BaSc₂S₄ (barium scandium sulfide) (space group Cmcm, orthorhombic)
functional: r2SCAN+rVV10
net spin moment: 0.0 μB per atom

UGeP (space group P4/nmm, tetragonal)
functional: r2SCAN
net spin moment: 0.0 μB per atom

CrVS₃ (chromium vanadium sulfide) (space group R3c, rhombohedral)
functional: r2SCAN+rVV10
net spin moment: 1.0 μB per atom

Hf₂Ni₂Sn intermetallic (space group Immm, orthorhombic)
functional: r2SCAN
net spin moment: 0.0 μB per atom

iron(III) sulfide (Fe₂S₃) (space group Cc, monoclinic)
functional: r2SCAN
net spin moment: 0.0 μB per atom

LiMo₃N₂S₄ (space group Cm, monoclinic)
functional: r2SCAN+rVV10
net spin moment: 0.0 μB per atom

vacancy-ordered double perovskite Rb2PdBr6 (space group Fm-3m)
functional: optB86b-vdW
net spin moment: 0.0 μB per atom

BaPb₂WO₆ (barium lead tungsten oxide) (space group R3̄, rhombohedral)
functional: HSEsol
net spin moment: 0.0 μB per atom

Na2TiO3 (space group Cmc21)
functional: HSE06
net spin moment: 0.0 μB per atom

LaOsSbO (space group P4/nmm, tetragonal)
functional: r2SCAN
net spin moment: 0.0 μB per atom

YZrBSe (space group P6₃mc, hexagonal)
functional: PBE
net spin moment: 0.0 μB per atom

Tl₂GeBr₆ (space group Fm3̄m, cubic)
functional: r2SCAN+rVV10
net spin moment: 0.0 μB per atom

tetragonal potassium chromium trifluoride
functional: r2SCAN
net spin moment: 0.0 μB per atom

LiLa₂Zn₂ intermetallic (space group P4/mbm, tetragonal)
functional: r2SCAN
net spin moment: 0.0 μB per atom

BaNi₃In₄Ga intermetallic (space group P6/mmm, hexagonal)
functional: r2SCAN
net spin moment: 0.0 μB per atom

RbYS2 (space group R-3m)
functional: PBE
net spin moment: 0.0 μB per atom

CaSnN2 (space group R-3m)
functional: r2SCANh
net spin moment: 0.0 μB per atom

WMo₂Rh₆Zn intermetallic (space group P2₁/m, monoclinic)
functional: PBE
net spin moment: 0.0 μB per atom

LiMnPd₂O₄ (lithium manganese palladium oxide) (space group Cccm, orthorhombic)
functional: HSE06
net spin moment: 0.0 μB per atom

Mn₂Co₃NiGe₂ (manganese cobalt nickel germanide) (space group I4̄2d, tetragonal)
functional: r2SCAN
net spin moment: 1.4 μB per atom

AgCr₂Se₃Cl (space group Ima2, orthorhombic)
functional: r2SCAN
net spin moment: 0.9 μB per atom

CsAuUSe₃ (cesium gold uranium selenide) (space group Cmcm, orthorhombic)
functional: r2SCAN+rVV10
remark: the magnetic order is undecided
net spin moment: 0.3 μB per atom

TlBaPO₄ (space group Pnma, orthorhombic)
functional: HSEsol
net spin moment: 0.0 μB per atom

TiReB (titanium rhenium boride) (space group Cmcm, orthorhombic)
functional: PBE
net spin moment: 0.0 μB per atom

NaOs₂O₆ (sodium osmium oxide) (space group Fm3̄m, cubic)
functional: r2SCAN
net spin moment: 0.0 μB per atom

Cs₂MgBrCl₃ (space group Pnma, orthorhombic)
functional: r2SCAN
net spin moment: 0.0 μB per atom

Li₃Fe₂O₅ (lithium iron oxide) (space group C2/m, monoclinic)
functional: r2SCAN+U
net spin moment: 0.1 μB per atom

Zn2NBr (space group I-42d)
functional: HSE06
net spin moment: 0.0 μB per atom

romarchite (tin monoxide)
functional: optB86b-vdW
net spin moment: 0.0 μB per atom

NaCdAuO₂ (sodium cadmium gold oxide) (space group I4mm, tetragonal)
functional: r2SCAN+rVV10
net spin moment: 0.0 μB per atom

GdAuBi (space group F-43m)
functional: r2SCAN
net spin moment: 0.0 μB per atom

Mg3Ni2Al2O8 (space group C2/m)
functional: r2SCAN+U
net spin moment: 0.0 μB per atom